crystal  symmetry  case  theory  remark  result
Al3Ir  P63/mmc  free-standing 1.16 nm thick (0001) film, 9 atomic layers, both faces Al-terminated and cut 1.32 Å above the next Al/Ir layer  RPBE on rescaled r2SCAN geometries  this method missed its lab check on elements' work functions  work function 3.71 eV
reaction of NH2O⁻ with GeH(GeH3)2-H (a germanium cluster model) in water that breaks the Ge–H bond  -  explicit solvation by 3 further H2O, 1 mol dm⁻³ etchant, by an associative mechanism  PBE0-D3(BJ)/SMD//B3LYP-D4  this method missed its lab check; ωB97M-V's barriers for Ge and SiGe are far above those from measured etch rates  Gibbs energy barrier at 25 °C (largest rise from the reactants or any minimum reached first) 117.6 kJ/mol; log10 of the Eyring rate per bond in s⁻¹ (25 °C, 1 mol/L of etchant) -7.8
H-modified TiN(100) (1.4 H nm⁻² added to the bare surface)  -  recoil ejection of TiH from the surface, single trajectory, recoil energy 8.95 eV, whole TiH group kicked along the outward surface normal, 5 Ti–N bonds to the surface, group's Ti atom 1.75 Å below the topmost atom, 0.71 nm² cell, 0 K  r2SCAN molecular dynamics  -  kinetic energy of the TiH along the normal (at 8.8 fs) 8.13 eV; kinetic energy of the TiH along the normal (at 19.3 fs) 6.03 eV; kinetic energy of the TiH along the normal (at 29.8 fs) 3.96 eV; kinetic energy of the TiH along the normal (at 43.3 fs) 2.30 eV; kinetic energy of the TiH along the normal (at 62.8 fs) 1.31 eV; kinetic energy of the TiH along the normal (at 88.3 fs) 0.82 eV
ZrSi2  Cmcm, no. 63  cleavage fracture on (001) planes, C49 structure, axes c < a < b, cut between atomic planes 1.83 Å apart, with Zr and Si outermost on both sides  r2SCAN  -  density of broken bonds 32.8 per nm²; longitudinal elastic stiffness along the plane's normal 297 GPa
reaction Mo(CH2CHCH2)Cp(CO)2* → MoCp(CO)2* + CH2CHCH2* on Mo(321)  -  -  RPBE//rev-vdW-DF2  DFT didn't follow the whole path  energy of the transition state relative to the gas-phase reactant -1.65 eV
substrate-free Hf0.5Zr0.5O2 film 8 cation layers thick, cut parallel to the (011) plane of the non-polar Pbcn crystal  -  Miller indices referred to a 4.9 × 5.7 × 5.2 Å cell, alternating Hf and Zr planes, 3 H2O adsorbed per 38 Å² cell on each surface  one-shot HSE06 on r2SCAN+rVV10 orbitals and geometries  the same calculation in r2SCAN+rVV10 missed its lab check  surface energy (mean of both faces, relative to the crystal and free H2O at 0 K) -0.05 J/m²; energy change from the bare film (per H2O taken up, negative if favorable) -1.313 eV
a shorted capacitor of tetragonal (P4mm) BaTiO3 (001) between VN(001) electrodes  -  16 cation planes thick, ending in TiO2 below and BaO above, rock-salt VN strained to fit the film, abrupt single-domain model, polarized away from the top interface, at the interface that the polarization points away from  r2SCAN+rVV10  not checked against measurements  distance from the film's outermost cations to the electrode's first plane 2.77 Å; buckling of the electrode's first plane 0.75 Å; Bader charge of the nearer half of the electrode 1.75 e/nm²; mean Bader charge of the film's outermost O -1.23 e; greatest height of the film's O beyond its outermost cations 0.57 Å
fluorinated β-phase Ga2O3(010) with 11.6 F per square nanometre  -  ligand transfer F* + SiF3Cl → Cl* + SiF4, which hands Cl to a top Ga atom (originally bonded to 3 F and 2 O), lateral cell area of 1.37 nm²  transition-state theory on r2SCAN+rVV10  this method missed its lab check on barriers; the barrier may be largely the molecule's release from another site; the surface is metastable, as it has a lower form  log10 of the rate of crossing the barrier in s⁻¹ (from the gas at 1 Torr, per free site, 250 °C) 3.8; log10 of the rate of crossing the barrier in s⁻¹ (from the gas at 1 Torr, per free site, 350 °C) 3.2; log10 of the rate constant of crossing the barrier in s⁻¹ (from the adsorbed state, 150 °C) 7.1; log10 of the rate constant of crossing the barrier in s⁻¹ (from the adsorbed state, 250 °C) 8.2; log10 of the rate constant of crossing the barrier in s⁻¹ (from the adsorbed state, 350 °C) 8.9
bixbyite In2O3  Ia-3  N on O's site next to a vacancy of In, charge 0, spin 1, on the In site with 6 O at a mean 2.19 Å, about C1 symmetry, nucleus: In with 5 O at 2.12 to 2.16 Å, 3.42 Å from the atom with the most spin  DD-PBE0 on HSE06 geometries  -  quadrupole coupling eQVzz/h of ¹¹⁵In 251 MHz; net spin on the atom (in its Voronoi cell) 0.010 electrons
Be-doped polar orthorhombic ZrO2 (Pca2₁) with Be on 3.12% of cation sites and charge-compensating vacancies on 1.56% of O sites  -  εxx = εyy = +2% referred to the polar phase's (001) plane, this phase's own lowest-energy orientation, one SQS realization, Zr31BeO63  r2SCAN+rVV10  not checked against measurements  shortest edge of the pseudocubic cell 5.008 Å; middle edge of the pseudocubic cell 5.179 Å; longest edge of the pseudocubic cell 5.375 Å
amorphous In-Ga-Zn oxide (In:Ga:Zn = 3:1:1)  -  O atom (bonded to 3 In and 1 Zn at 1.89 to 2.32 Å), defect-free, quenched sample 6  r2SCAN with semicore states  such values missed their lab check; a learned potential made the glass  quadrupole coupling C_Q of ¹⁷O 1.77 MHz
Ga-Zn-O in the amorphous phase (Ga:Zn at. ratio 5:1)  -  O atom (bonded to 3 Ga; 2.49 Å from the defect) at an O vacancy with one H 4.0 Å away (charge +1; as H on metal; the missing O was bonded to 3 Ga; the metals nearest to the vacant site are Ga at 1.7 Å, Ga at 2.1 Å, Ga at 2.4 Å, Ga at 3.0 Å and Ga at 3.4 Å)  LAK on r2SCAN geometries  such values missed their lab check; a learned potential made the glass; includes a lasting rearrangement of the glass  quadrupole coupling C_Q of ¹⁷O 3.42 MHz
an adatom of Cr on free-standing monolayer InSe  -  -  HSE06  such sites, shapes and spins missed their lab check  net spin moment (charge -1) 5 μB; distance from the Cr atom to its nearest neighbour, Se (charge -1) 2.49 Å; height of the Cr atom above the sheet's outer atomic plane (charge -1) 0.54 Å; Bader charge of the Cr atom (charge -1) 0.74 e
non-crystalline In–Ga–Zn oxide with [In]:[Ga]:[Zn] = 4:1:1  -  In atom (bonded to 6 O; to 7 O without the defect; 2.58 Å from the defect) at an O vacancy holding one H (charge +1; as H on metal; the missing O was bonded to 3 In and 1 Zn; nearest metals In at 2.2 Å, In at 2.3 Å, Zn at 2.5 Å, In at 2.6 Å and Ga at 3.3 Å)  HSE06 on r2SCAN geometries  such values missed their lab check, which had only other elements; a learned potential made the glass; the sign means little, as η is near 1  quadrupole coupling C_Q of ¹¹⁵In -222 MHz
a-InGaZnO4  -  In atom (neighbours O at 2.05, 2.06, 2.07 and 2.13 Å; nearest metal Ga at 3.17 Å; 2.19 Å from the defect) at an O vacancy (charge +2; the missing O was bonded to 3 In; nearest metals In at 2.1 Å, In at 2.2 Å, In at 2.4 Å, Ga at 3.2 Å and In at 3.3 Å)  r2SCAN  not checked against measurements; a learned potential made the glass; without the cell's charged background, about 0.2 eV higher per unit of positive charge; with the core hole its sign may differ  initial-state In 1s binding-energy shift (relative to its element's mean in the defect-free film) 0.69 eV; initial-state In 1s binding-energy shift (relative to the same atom without the defect) 0.89 eV
H-terminated Ge(111) surface, one H atop each top Ge atom, after F substitution of 0.8 H nm⁻²  -  lateral cell area of 1.25 nm²  rev-vdW-DF2//r2SCAN+rVV10  r2SCAN+rVV10 missed its lab check on level shifts  shift of the vacuum level from the unmodified surface (against the potential deep in the slab) 0.29 eV
elementary step cyclo[C(CH3)(SiH3)CHCHCHCH]* → (MeCp)* + SiH3* on Si-terminated (210) HfSi in the b < c < a axis convention  -  -  rev-vdW-DF2  not checked against measurements  reaction energy (each species adsorbed separately) -0.79 eV
luzonite-type Ga0.75Al0.25As  -  Rh-for-Ga substitution, chemically ordered alloy  r2SCAN with HSE06 band edges  -  zero phonon line (hole capture at charge -1) 0.85 eV
the reaction Mo(PF3)6(g) + Si2Cl6(g) + 3 H2(g) → MoSi2(s) + 6 PF3(g) + 6 HCl(g)  -  -  optB88-vdW//rev-vdW-DF2  this method missed its lab check, putting depositions too far uphill  reaction free energy with each gas at 1 bar (200 °C) 0.83 eV; reaction free energy with each gas at 1 bar (300 °C) -0.29 eV; reaction free energy with each gas at 1 bar (400 °C) -1.40 eV
α-quartz SiO2(0001) with 9.7 geminal silanols per nm²  -  etch step (*O)SiF3 + HF(g) + iPrOH(g) → *OH + CH3(CH(CH3)(OH))(g) + SiF4(g) (HF breaking the last Si-O back bond, with iPrOH as the proton's relay; once the site has reacted with 1 HF), 1.44 nm² cell  ωB97M-V//r2SCAN+rVV10 with a CCSD(T) cluster correction  not checked against measurements  co-adsorption energy of both molecules before reaction (negative if bound) -1.33 eV; reaction energy (from the separated reactants to the separated products) -0.22 eV; reaction energy (from the separated reactants to the adsorbed products, before desorption) -0.83 eV; desorption energy of both gaseous products 0.61 eV
reaction SiH2Cl2* → SiHCl2* + H* on Ru/Si-terminated CsCl-type RuSi(110) with 16.5 Ru per nm² preadsorbed  -  simulation cell of 0.97 nm² in the surface plane  harmonic transition-state theory on optB88-vdW//rev-vdW-DF2  the same calculation in rev-vdW-DF2 missed its lab check on clean surfaces' barriers; the surface itself rearranges; the program warned about an electronic state; an adsorbed state may be short-lived; no saddle was found on the path; further bonds break past the saddle  log10 of the backward rate constant in s⁻¹ (300 °C, per site at unit coverages) -4.5
a single Ta adatom on W(110) under 3% of biaxial compression  -  -  PBEsol  not checked against measurements  hopping diffusion barrier in the easiest direction 0.710 eV
Si-H bond oxidation by H2O2 together with F⁻ in water, with the SiH2(SiH3)-H cluster representing silicon  -  3 additional explicit waters, 1 M preassociated etchant, alternative (not the lowest) path, multistep oxidation  ωB97M-V/C-PCM//B3LYP-D4  this method missed its lab check  Gibbs energy barrier at 25 °C (largest rise from the reactants or any minimum reached first) 125.8 kJ/mol
Si(100)-(2×1), with one H on each dimer atom  -  reaction Si-H* + InCl3 → Si-InCl2* + HCl (ligand exchange on a hydrogen-ended surface), 1.18 nm² cell  RPBE//r2SCAN+rVV10  not checked against measurements; a higher saddle may lie on the way; other bonds change too  activation barrier (from the adsorbed state) 1.12 eV; transition-state energy (relative to the separated reactants) 1.36 eV; reverse barrier (from the adsorbed products) 0.94 eV; overall barrier (largest rise from any state to a later one, desorption included) 1.36 eV